Simulation summary

When a two-dimensional (2D) nanosheet of gamma-indium monoselenide [R3m, #160] (1 layer) is calculated with rVV10, the IP is 6.08 eV.
When the (001) surface of RbAuBr4 [P21/c] (13.1 Å film) is calculated with sX-LDA, the IP is 7.53 eV.
We ran LDA on the (112̄0) facet of TlMgCsCl₆ [P312, #149] (9.9 Å film) and found that its IP is 6.95 eV.
When the (100) facet of ordered Hg₀.₇₅Zn₀.₂₅Te [I4̄2m, #121] (16.0 Å film) is calculated with PBEsol, the IP is 5.09 eV.
We ran HSE06 on F at the O position (F_O) in a sheet of H₂P₂ZrO₆ (1 in 18) (remark: doubtful) and found that its IP is 2.31 eV.
When the (001) facet of zirconium tetrafluoride [P2₁/c, #14] (15.3 Å film) is calculated with vdW-DF3-opt1, the IP is 10.11 eV.
When a sheet of Ti2TeSe6 [C2/m] (2 layers) is calculated with r2SCAN+D3(BJ), the IP is 5.49 eV.
We ran PBEsol on the (001) surface of TlCl [Fm-3m] (9.5 Å film) and found that its IP is 5.41 eV.
When the (001) facet of TlRb₂Br₃ [Immm, #71] (7.2 Å film) is calculated with PBEsol, the IP is 4.60 eV.
When a (100) thin film of ordered Hg₀.₅Zn₀.₅S (about 10 Å thick (on the ordered crystal's own axes), with Te for the outermost S) is calculated with HSE06, the IP is 5.94 eV.
When the (010) surface of Ba6PtAs2 [C2/m] (4.6 Å film) is calculated with r2SCAN, the IP is 2.27 eV.
We ran PBEsol on the (010) facet of Bi₃AsS₃ [P2₁/m, #11] (4.1 Å film) and found that its IP is 5.12 eV.
When the (110) facet of CuLa₃O₆ [P2/m, #10] (12.6 Å film) is calculated with EV93, the IP is 4.59 eV.
We ran PBEsol+D3(BJ) on the (010) facet of Ga₂In₃AsSb₄ [Cm, #8] (4.4 Å film) and found that its IP is 4.79 eV.
We ran HISS on a two-dimensional (2D) nanosheet of ordered InSe₀.₅S₀.₅ [Pmn2₁, #31] (1 layer) and found that its IP is 6.96 eV.
We ran HISS on I at the S position (I_S) (site 2 of 2) in a sheet of MoW₃S₄Te₄ (1 in 12) (remark: doubtful) and found that its IP is 4.51 eV.